| formula | method | E<sub>v</sub>(BaF<sub>2</sub>) - E<sub>v</sub>(NaF) [eV] | E<sub>c</sub>(BaF<sub>2</sub>) - E<sub>c</sub>(NaF) [eV] |
|---|---|---|---|
| Fm-3m BaF2(111) on Fm-3m NaF(100) | r2SCAN+rVV10 with HSE06 band edges | -0.464 | -0.465 |